Computed values

ωB97X-D3(BJ) run on gas-phase abstraction Ti(CH3CH(CH3)O)4 + H → Ti(CH3CH(CH3)O)3(CH3C(CH3)O) + H2 finished: net atomic charge of Ti in the first product by Hirshfeld partitioning = 0.59 e, r(H-H) for the newly formed bond in product 2 = 0.76 Å, bond order (Mayer) of the H-H bond created in the second product = 1.00